Rb4Au4SeS3 (No. 44); DFT-r2SCAN; average volume per atom 30.9 Å³ per atom
Ca2Pd3Au (No. 166); DFT-PBEsol; average volume per atom 18.9 Å³ per atom
In4Al2AsSb5 (No. 156), +2% isotropic strain within the (0001) plane; TM; average volume per atom 32.3 Å³ per atom
ScMn2Si2 (No. 139); HISS (remark: doubtful); average volume per atom 16.8 Å³ per atom
Sr2PtH4 (No. 139); DFT-HSE06; average volume per atom 14.8 Å³ per atom
PtNiCuAl3 (P4mm); DFT-PBEsol; average volume per atom 13.0 Å³ per atom
CsCdGaCl6 (No. 149); MS-B86bl; average volume per atom 34.7 Å³ per atom
Cu4Zr2Se3S3 (No. 8), -3% isotropic strain within the (001) plane; DFT-PBEsol; average volume per atom 18.7 Å³ per atom
AlInSe4 (No. 12); optPBE-vdW; average volume per atom 25.7 Å³ per atom
HfIrSi2 (No. 31); DFT-r2SCAN; average volume per atom 15.1 Å³ per atom
LaTiIr2Ga (I-4m2); HISS; average volume per atom 19.1 Å³ per atom
TiNbO4 (No. 65); DFT-PBEsol; average volume per atom 11.0 Å³ per atom
Ca4IrRh3Ag2 (Cm); DFT-PBEsol; average volume per atom 20.6 Å³ per atom
WNb3Si3Ge (No. 6); DFT-PBEsol; average volume per atom 15.7 Å³ per atom
Cu3AsSe4 (No. 215), at p = 1.5 GPa; HSEsol; average volume per atom 20.4 Å³ per atom
CsMg2Cd2P3 (No. 99); DFT-PBEsol; average volume per atom 24.8 Å³ per atom